1. gaseous Pd(O2CH)2⁻, doublet, anion of: bis(formato)palladium: ωB97X-D3(BJ) stockholder (Hirshfeld) charge on Pd 0.46 e, Hirshfeld charge on each formato ligand -0.73 e, unpaired spin population on palladium from Hirshfeld analysis 0.84, Hirshfeld spin population on each formato ligand 0.08
2. gaseous PdS⁺, quartet, cation of: palladium monosulfide: ωB97X-D3(BJ) stockholder (Hirshfeld) charge on Pd 0.76 e, stockholder (Hirshfeld) charge on S 0.24 e, unpaired spin population on palladium from Hirshfeld analysis 1.11, unpaired spin population on sulfur from Hirshfeld analysis 1.89
3. gaseous PdH(acac), name: (acetylacetonato)hydridopalladium: ωB97X-D3(BJ) stockholder (Hirshfeld) charge on Pd 0.53 e, charge from Hirshfeld population analysis on the lone H bound to the central Pd -0.14 e, Hirshfeld charge of the acetylacetonate ligand -0.39 e
4. gaseous PdCl⁺, triplet, cation of: palladium monochloride: ωB97X-D3(BJ) stockholder (Hirshfeld) charge on Pd 0.89 e, stockholder (Hirshfeld) charge on Cl 0.11 e, unpaired spin population on palladium from Hirshfeld analysis 1.19, unpaired spin population on chlorine from Hirshfeld analysis 0.81
5. gaseous PdH(acac)⁺, doublet, rearranged, cation of: (acetylacetonato)hydridopalladium: ωB97X-D3(BJ) stockholder (Hirshfeld) charge on Pd 0.62 e, unpaired spin population on palladium from Hirshfeld analysis 0.88
6. gaseous PdMe, name: methylpalladium: ωB97X-D3(BJ) stockholder (Hirshfeld) charge on Pd 0.28 e, Hirshfeld charge of the methyl ligand -0.28 e, unpaired spin population on palladium from Hirshfeld analysis 0.80, Hirshfeld spin on the Me ligand 0.20
7. gaseous PdCp⁻, singlet, rearranged, anion of: (cyclopentadienyl)palladium: ωB97X-D3(BJ) stockholder (Hirshfeld) charge on Pd -0.01 e
8. gaseous Pd(allyl)2⁺, doublet, cation of: bis(allyl)palladium: ωB97X-D3(BJ) stockholder (Hirshfeld) charge on Pd 0.61 e, Hirshfeld charge on each allyl ligand 0.20 e, unpaired spin population on palladium from Hirshfeld analysis 0.11, Hirshfeld spin population on each allyl ligand 0.45